Computed values

r²SCAN gives Pd_In in rock salt AsIn (1 in 16) (remark: doubtful) a substitution energy of -0.1 eV.
r2SCAN+D4 predicts that neutral V_P (site 3 of 5) in ordered In₀.₇₅Al₀.₂₅P₀.₆₂₅As₀.₃₇₅ (space group P1) (32-atom cell, from the pure elements) (remark: doubtful: it includes the strain energy of another functional's geometry) has a formation energy of 2.9 eV.
r²SCAN predicts that C_N (site 1 of 2) in zirconium titanium ruthenium nitride (Zr₂Ti₃RuN₆) (space group C2/m) (16.7% C) has a lattice parameter a of 5.345 angstrom, a length of lattice vector b of 9.324 angstrom, a c-axis lattice parameter of 5.373 angstrom, an average bond length at the dopant site (6 nearest neighbors) of 2.151 angstrom and a relative variation of the volume per atom of 1.021 %.
HSE06 gives an AsPSr₂Zn(1 0 0) slab (space group Cmc2₁) (8.4 Å film) a computed minimum vertical band gap of 1.186 eV.
PBEsol gives neutral Cᵢ in Cr-Rh-Sn compound CrRh₆Sn (space group P4/mmm) (32-atom cell, from the pure elements) a formation energy of 0.3 eV.
HSE06 gives a neutral Mn vacancy in Rb2MnCl5Br (space group I4mm) (36-atom cell, from the pure elements) (remark: doubtful: it includes the strain energy of another functional's geometry) a formation energy of 5.8 eV.
HSE06 predicts that the (1 0 0) facet of Np-Rh-In compound Np₂Rh₂In (space group P4/mbm) (3.7 Å film) has a density of states within about 0.2 eV of the Fermi energy of 0.469 states/eV per atom, a spin polarization near the Fermi level of -4.87 % and a maximum atom-resolved spin moment of 3.617 μ_B.
SOGGA predicts that Ru2Ir2CuAl3 (space group R-3m) has a density of states within about 0.2 eV of the Fermi energy of 0.682 states/eV per atom.